Simulation summary

reaction Ni(CH2CHCH)(Cp)* → Ni(Cp)* + CH2CHCH* on Ni-terminated δ-Ni2Si(100) (axes b < a < c)
functional: RPBE//rev-vdW-DF2
remark: this method puts whole depositions too far uphill
ΔEr (each adsorbed species calculated separately): -0.13 eV